Calculations on triclinic BaFe(CO₃)₂ (P1̄) with r²SCAN+U yield a ΔE to next VB (same spin) of 1.43 eV. Calculations on orthorhombic MnCr₂NbO₈ (Cmmm) with r²SCAN+U yield a ΔE to next VB (same spin) of 0.20 eV. Calculations on monoclinic RbKNiBr₄ (P2₁/m) with r²SCAN+U+rVV10 yield a ΔE to next VB (same spin) of 0.00 eV. With r²SCAN+U, we obtain for NiZrF6 (Fm-3m) a ΔE to next VB (same spin) of 0.00 eV. With DFT-r2SCAN, we obtain for Rb2CuZnF6 (I4/mmm) a ΔE to next VB (same spin) of 0.39 eV. Calculations on rhombohedral Y₂NiTiO₆ (R3) with r²SCAN+U yield a ΔE to next VB (same spin) of 0.03 eV. Calculations on monoclinic K₃Cd₂OsO₆ (C2/m) with DFT-r2SCAN yield a ΔE to next VB (same spin) of 0.12 eV. Calculations on La4AsN2Te2 (C2/m) with r²SCAN+rVV10 yield a ΔE to next VB (same spin) of 0.00 eV.